DFT results

Crystal  Symmetry  System  Method  Remark  Result
CrFe₅Al₂  I4/mmm  -  DFT (PBEsol)  -  orbital magnetic moment μ_L of the most magnetic species 0.020 Bohr magnetons; ν (Hill average) 0.278; polycrystalline P-wave velocity 7.176 km/s; transverse elastic wave velocity in the polycrystal 3.981 km/s; Debye temperature Θ_D from the average sound velocity 594.0 K
MnCo2Ge  Fm-3m  -  DFT (LDA)  -  orbital magnetic moment μ_L of the most magnetic species 0.018 Bohr magnetons
FePdS₂  P-6m2  -  DFT (r2SCAN)  doubtful  orbital magnetic moment μ_L of the most magnetic species 0.037 Bohr magnetons
Fe2CrCSn  P4/mmm  +2% biaxial strain in the (001) plane, other dimensions held  DFT (r2SCAN)  doubtful  orbital magnetic moment μ_L of the most magnetic species 0.052 Bohr magnetons; total energy per atom referenced to zero strain 10.61 meV atom⁻¹; mean in-plane stress σ_∥ (positive = tensile) 6.225 GPa
WCo7  Fm-3m  +2% biaxial strain in the (001) plane, other dimensions held  DFT (r2SCAN)  doubtful  orbital magnetic moment μ_L of the most magnetic species 0.074 Bohr magnetons; total energy per atom referenced to zero strain 12.39 meV atom⁻¹; mean in-plane stress σ_∥ (positive = tensile) 5.509 GPa
Fe₅Al₃  Im-3m  ε_biax = +1% in the (001) plane  DFT (r2SCAN)  doubtful  orbital magnetic moment μ_L of the most magnetic species 0.051 Bohr magnetons; total energy per atom referenced to zero strain -4.022 meV atom⁻¹; mean in-plane stress σ_∥ (positive = tensile) -3.524 GPa
MnCoAl₂  P4/mmm  -  DFT (r2SCAN)  doubtful  orbital magnetic moment μ_L of the most magnetic species 0.011 Bohr magnetons
YCo₂Sb₂  I4/mmm  -  DFT (LDA)  -  orbital magnetic moment μ_L of the most magnetic species 0.057 Bohr magnetons; ν (Hill average) 0.348; polycrystalline P-wave velocity 4.641 km/s; transverse elastic wave velocity in the polycrystal 2.239 km/s; Debye temperature Θ_D from the average sound velocity 285.0 K
HfMnPt₂  P4/mmm  -  WC  -  orbital magnetic moment μ_L of the most magnetic species 0.014 Bohr magnetons
FePt₃  I4/mmm  ε_biax = +0.75% in the (001) plane  DFT (LDA)  -  orbital magnetic moment μ_L of the most magnetic species 0.095 Bohr magnetons; total energy per atom referenced to zero strain 1.460 meV atom⁻¹; mean in-plane stress σ_∥ (positive = tensile) 2.326 GPa
Fe₂CoAlC  P4/mmm  under 3 GPa pressure  DFT (r2SCAN)  doubtful  orbital magnetic moment μ_L of the most magnetic species 0.033 Bohr magnetons
MnPt2PdCo2  P4mm  -  rVV10  -  orbital magnetic moment μ_L of the most magnetic species 0.014 Bohr magnetons; ν (Hill average) 0.309; polycrystalline P-wave velocity 4.260 km/s; transverse elastic wave velocity in the polycrystal 2.241 km/s; Debye temperature Θ_D from the average sound velocity 310.0 K
MnPd2In  Fm-3m  +1% biaxial strain in the (001) plane  DFT (LDA)  -  orbital magnetic moment μ_L of the most magnetic species 0.022 Bohr magnetons; total energy per atom referenced to zero strain -0.259 meV atom⁻¹; mean in-plane stress σ_∥ (positive = tensile) 0.011 GPa
ScCo₂Sn  P4/mmm  P4/mmm-type order, 33% pairs of dissimilar atoms  DFT (r2SCAN)  doubtful  orbital magnetic moment μ_L of the most magnetic species 0.036 Bohr magnetons; total energy with respect to the Fm-3m-ordered phase 199.7 meV atom⁻¹
L12 Fe₃Ga  -  -1.5% axial strain in the [111] direction  DFT (PBEsol)  -  orbital magnetic moment μ_L of the most magnetic species 0.058 Bohr magnetons; total energy per atom referenced to zero strain 2.914 meV atom⁻¹; uniaxial stress σ (positive in tension) -5.032 GPa
CrAl₃  I4/mmm  +2% axial strain in the [001] direction  DFT (r2SCAN)  not the ground state; doubtful  orbital magnetic moment μ_L of the most magnetic species -0.004 Bohr magnetons; total energy per atom referenced to zero strain 3.467 meV atom⁻¹; uniaxial stress σ (positive in tension) 3.725 GPa
Ni  Fm-3m  -  DFT (LDA)  -  orbital magnetic moment μ_L of the most magnetic species 0.045 Bohr magnetons
Cr3Ge  Fm-3m  +1% biaxial strain in the (111) plane  DFT (PBEsol)  -  orbital magnetic moment μ_L of the most magnetic species 0.000 Bohr magnetons; total energy per atom referenced to zero strain 2.168 meV atom⁻¹; mean in-plane stress σ_∥ (positive = tensile) 3.139 GPa
B2 CoFe  Pm-3m  +4.5% biaxial strain in the (110) plane, other dimensions held  DFT (PBEsol)  -  orbital magnetic moment μ_L of the most magnetic species 0.061 Bohr magnetons; total energy per atom referenced to zero strain 62.02 meV atom⁻¹; mean in-plane stress σ_∥ (positive = tensile) 18.22 GPa
MnFeHfGe₂  I-4m2  -  DFT (LDA)  -  orbital magnetic moment μ_L of the most magnetic species 0.030 Bohr magnetons; ν (Hill average) 0.348; polycrystalline P-wave velocity 5.113 km/s; transverse elastic wave velocity in the polycrystal 2.467 km/s; Debye temperature Θ_D from the average sound velocity 341.5 K
ZrFe₂In  P4/mmm  -  DFT (PBEsol)  -  orbital magnetic moment μ_L of the most magnetic species 0.027 Bohr magnetons
HfFe₄Al₈  I4/mmm  -  DFT (r2SCAN)  doubtful  orbital magnetic moment μ_L of the most magnetic species 0.050 Bohr magnetons
CaFe₂Si₂  I4/mmm  -1% axial strain in the [001] direction  DFT (r2SCAN)  doubtful  orbital magnetic moment μ_L of the most magnetic species 0.055 Bohr magnetons; total energy per atom referenced to zero strain 0.712 meV atom⁻¹; uniaxial stress σ (positive in tension) -1.538 GPa
Fe3Al  Fm-3m  +2% biaxial strain in the (111) plane, other dimensions held  DFT (LDA)  -  orbital magnetic moment μ_L of the most magnetic species 0.042 Bohr magnetons; total energy per atom referenced to zero strain 4.130 meV atom⁻¹; mean in-plane stress σ_∥ (positive = tensile) 5.490 GPa